DFT results

[r2SCAN meta-GGA] LaCrGe3 (P63/mmc), neutral La vacancy, La-rich: unrelaxed formation energy = 3.51 eV, change of net moment = 0.1 μB
[HSE06 hybrid DFT] SrMg₂O₃ (Immm), (001) face, outermost layer Mg, subsurface O, from the bulk band edges: electron affinity = 0.3 eV
[r²SCAN with HSE06 band edges] La₂Si₂O₇ (lanthanum disilicate) (C2/m), substitutional F impurity at the O site, 4i site at (0.36, 0, 0.71) (remark: further charges may be stable): unpaired electrons (charge +1) = 0.00, unpaired electrons (charge 0) = 1
[r²SCAN+rVV10] rock salt lanthanum monotelluride (Fm3̄m), (100) face, outermost layer LaTe, subsurface LaTe: tensile surface stress averaged over directions = 1.4 N/m